Computed values

DFT-PBE run on LiBaVO₄ (No. 173) finished: density = 3.88 g/cc, energy relative to the most stable decomposition products = 21 meV per atom, E_coh per atom = 5.74 eV/atom
r²SCAN+rVV10 run on La₂YWN₅ (No. 69) finished: density = 7.68 g/cc, energy relative to the most stable decomposition products = 69 meV per atom, E_coh per atom = 6.53 eV/atom
DFT (r2SCAN) run on Zr₂Pt (No. 62), no spin finished: density = 10.01 g/cc, E_coh per atom = 6.50 eV/atom, electronic DOS g(EF) = 0.772 per eV per atom
r²SCAN+U run on FeO (P-1) finished: density = 5.60 g/cc, energy relative to the most stable decomposition products = 48 meV per atom, electronic DOS g(EF) = 0.12 per eV per atom; vs measured: FeO (wüstite, NaCl type, Fm-3m): density = 5.7 g/cm³ (iron-deficient Fe1-xO)